Simulation summary

zirconium telluride ZrTe2, nanosheet; r2SCAN (remark: doubtful); E_vac − E_F 4.92 eV